Simulation summary

r2SCAN, against HSE06's band edges run on rhombohedral BiAlO3 (space group R3c), interstitial Cl finished: defect's donor level, below the conduction-band bottom = 2.14 eV, defect's acceptor level, above the valence-band top = 2.08 eV, defect's deepest level, from the nearer band edge = 2.06 eV
r2SCAN run on Li2In (space group P6/mmm) finished: calculated band gap = 0.00 eV
r2SCAN+rVV10 run on Ge5O(AsO4)6 (space group R-3c) finished: electron effective mass = 0.49 m_e
r2SCAN run on Dy3Ni13B2 (space group P6/mmm, no. 191) (remark: 4f moments left out; the magnetic order is undecided) finished: largest atomic moment = 0.49 μB, magnetisation = 0.00 T, size of the spin polarisation at Fermi level = 0.00 %, lead of parallel spins over the best other order = -2 meV per magnetic atom
r2SCAN run on W3Re (space group Cmmm, no. 65) finished: magnetic moment = 0.00 μB/atom
r2SCANh run on Ca24Sn3TeO32 (space group Pm-3m, no. 221) finished: calculated band gap = 3.06 eV
r2SCAN+U run on O3-NaCoO2 finished: volume = 9.3 Å³/atom
HSE06, as a correction to r2SCAN+rVV10 run on (010)-oriented CrNb4V2SiO20 surface (space group P2, no. 3) finished: ionisation energy by HSE06 = 9.65 eV, electron affinity by HSE06 at the most stable face = 7.03 eV
r2SCAN run on Hg (space group P6/mmm, no. 191) finished: magnetic moment = 0.00 μB/atom
r2SCAN run on Cs2Li3WAs3Se (space group Pc, no. 7) finished: bulk modulus = 23 GPa
r2SCAN run on NbMoAs2S4 (space group P21/m) (remark: the magnetic order is undecided) finished: largest atomic moment = 0.17 μB, magnetisation = 0.00 T, size of the spin polarisation at Fermi level = 0.00 %, lead of parallel spins over the best other order = -2 meV per magnetic atom
r2SCAN run on MgCdP2S6 (space group C2, no. 5) finished: electronic permittivity by r2SCAN = 5.23
r2SCAN run on (10-10)-oriented TaFeIr2Al2 surface (space group P-3m1, no. 164) finished: work function = 4.89 eV
r2SCAN run on ScTiRu4Al4 (space group Cmmm, no. 65) finished: shear modulus = 102 GPa, Young's modulus = 259 GPa
r2SCAN+rVV10 run on SrMnGe (space group P4/nmm, no. 129) finished: magnetic moment = 0.00 μB/atom
r2SCAN run on (100)-oriented Nb4BS4 surface (space group I4/mcm, no. 140) finished: work function = 5.66 eV
r2SCAN run on Nb4Rh17Te4 (space group Amm2) finished: magnetic moment = 0.00 μB/atom
r2SCAN+rVV10 run on KCa4Co8GaGe7 (space group I4mm) finished: formation energy = -0.32 eV/atom
r2SCAN run on Nb2FeNiSi2 (space group Pmc21, no. 26) finished: magnetic moment = 0.00 μB/atom
r2SCAN run on Hf2IrZn (space group Fm-3m) finished: formation energy = -0.57 eV/atom
r2SCAN run on Sn2O(SO4) (space group P-421c, no. 114) finished: formation energy = -1.45 eV/atom
r2SCAN+rVV10 run on W2Fe2GaSb (space group I-42d, no. 122) finished: volume = 15.5 Å³/atom
G₀W₀@r2SCAN run on Hg(HF2)F·H2O (space group P21/m, no. 11) finished: calculated band gap by G0W0 = 5.61 eV
r2SCAN run on IrZn2 (space group I4/mmm, no. 139) finished: magnetic moment = 0.00 μB/atom